First-principles data

| compound | symmetry | case | theory | remark | E_form [eV] |
|---|---|---|---|---|---|
| Ba₂Au₃Zn₄Sn | P4̄m2, #115 | neutral Vac_{Zn} center (site 3 of 3), 30-atom cell, chemical potentials of the pure elements | PBEsol | doubtful: it relaxed to a cell whose proportions differ from the given one's by over 8% | 0.53 |
| ScGe₂TaO₈ | I4̄m2, #119 | neutral Hᵢ center, 24-atom cell, chemical potentials of the pure elements | r²SCAN+rVV10 | - | 1.86 |
| TiPtSi | P6₃mc, #186 | neutral Pt_{Si} center, 36-atom cell, chemical potentials of the pure elements | r²SCAN | - | 0.97 |
| Ba₂GaSnP | P1̄, #2 | neutral Hᵢ center, 30-atom cell, chemical potentials of the pure elements | r²SCAN | - | 0.31 |
| Nb₄Ru₅Zn | P4/mmm, #123 | neutral Vac_{Zn} center, 40-atom cell, chemical potentials of the pure elements | r²SCAN | - | 1.85 |
| Zr₃N₂ | R3m, #160 | neutral Vac_{N} center (site 1 of 2), N-rich environment, 35 atoms per supercell | r²SCAN | - | 3.29 |
| Mg₃Al₁₃ | Amm2, #38 | neutral Al_{Mg} center (next to 11 Al and 1 Mg), Mg-rich environment, 32 atoms per supercell | PET-OMat-S (machine-learned potential) | - | -0.04 |
| CaMgGe | P31m, #157 | neutral Vac_{Ge} center (next to 3 Ca and 6 Mg), 27-atom cell, chemical potentials of the pure elements | HSE06 | doubtful: it includes the strain energy of another functional's geometry | 2.90 |
| Rb₂AgBr₃ | Pnma, #62 | neutral Vac_{Br} center (site 2 of 3), 48-atom cell, chemical potentials of the pure elements | HSE06 | doubtful: it includes the strain energy of another functional's geometry | 4.21 |
| Hf₃Ta₂Ge₃ | P6₃/mcm, #193 | neutral Neᵢ center, 32-atom cell, chemical potentials of the pure elements | PBEsol | - | 4.09 |
| Pt₃TeS₃Se₂ | P3m1, #156 | neutral Vac_{Te} center, 36-atom cell, chemical potentials of the pure elements | rVV10 | - | 1.44 |
| La₂Au₄Al₃Si | P4̄m2, #115 | neutral Vac_{Au} center (site 1 of 3), 30-atom cell, chemical potentials of the pure elements | SevenNet-l3i5 (machine-learned potential) | - | 1.48 |
| La₂ScAg | P4mm, #99 | neutral Vac_{Ag} center, 32-atom cell, chemical potentials of the pure elements | r²SCAN+SOC | doubtful: it includes the strain energy of another functional's geometry | 1.23 |
| Pt2NiGe4 | R-3m | neutral Pt vacancy, 28-atom cell, from the pure elements | HSE06 | doubtful: it includes the strain energy of another functional's geometry | 2.02 |
| FrZnAs | P6₃/mmc, #194 | neutral As_{Zn} center, 24-atom cell, chemical potentials of the pure elements | HSE06 | doubtful: it includes the strain energy of another functional's geometry | 1.28 |
| RuAgO₄ | C2/c, #15 | neutral Heᵢ center, 24-atom cell, chemical potentials of the pure elements | PBEsol | - | 0.89 |
| Sr₂MgPd₄Si₃ | P4̄m2, #115 | neutral Si_{Pd} center (site 1 of 3), 40-atom cell, chemical potentials of the pure elements | r²SCAN+SOC | doubtful: it includes the strain energy of another functional's geometry | 0.92 |
| KTiS2 | R3m | neutral S vacancy (site 2 of 2), 28-atom cell, from the pure elements | r²SCAN+D3(BJ) | - | 4.14 |
| Cd7Se5Te2 | R3m | neutral Cd-on-Te antisite (site 2 of 2), 42-atom cell, from the pure elements | HSE06 | doubtful: it includes the strain energy of another functional's geometry | 3.10 |
| KAg₃CdC₆N₆ | P312, #149 | neutral Vac_{Ag} center, 34-atom cell, chemical potentials of the pure elements | SevenNet-l3i5 (machine-learned potential) | - | 0.67 |
| GaAlSe₃ | - | neutral Vac_{Ga} center in a sheet, 30-atom cell, chemical potentials of the pure elements | PBEsol | doubtful | 2.35 |
| CaH₄SeO₆ | C2/c, #15 | neutral Vac_{H} center (site 1 of 2), 24-atom cell, chemical potentials of the pure elements | HSE06 | - | 3.28 |
| VCu₅Al₂ | Pmmm, #47 | neutral Al_{Cu} center (next to 8 Cu), 32-atom cell, chemical potentials of the pure elements | r²SCAN+rVV10 | - | -0.21 |
| ordered Cd₀.₅Hg₀.₅S₀.₂₅Te₀.₇₅ | P1, #1 | neutral Vac_{Hg} center (next to 2 S and 2 Te), 32-atom cell, chemical potentials of the pure elements | PET-OMat-S (machine-learned potential) | - | 1.52 |